Calculations on B6Ba2CoO12 in R-3 with r2SCAN+U yield an electron density of states mass of 21 m_e, an effective density of conduction states at 300 K of 2.4e+21 per cm³, a distance to the next conduction band of its spin of 0.84 eV, a distance to the conduction bottom of the other spin of 0.99 eV, a hole mass of 13 m_e and a hole density of states mass of 6.6 m_e.
With r2SCAN, we obtain for KAsSeO6 in P312 an electron density of states mass of 0.70 m_e, an effective density of conduction states at 300 K of 1.5e+19 per cm³, a distance to the next conduction band of 2.07 eV, a hole mass of 11 m_e, a hole density of states mass of 28 m_e and an effective density of valence states at 300 K of 3.8e+21 per cm³.
Calculations on FeNaO8W2 in P2/c with r2SCAN+U yield an electron density of states mass of 17 m_e, an effective density of conduction states at 300 K of 1.8e+21 per cm³, a distance to the next conduction band of its spin of 0.04 eV, a hole mass of 5.4 m_e, a hole density of states mass of 5.4 m_e and an effective density of valence states at 300 K of 3.1e+20 per cm³.
Calculations on FeO4V2 in C2/c with r2SCAN+U yield an electron density of states mass of 8.2 m_e, an effective density of conduction states at 300 K of 5.9e+20 per cm³, a distance to the next conduction band of its spin of 0.03 eV, a distance to the conduction bottom of the other spin of 0.35 eV, a hole mass of 4.8 m_e and a hole density of states mass of 4.5 m_e.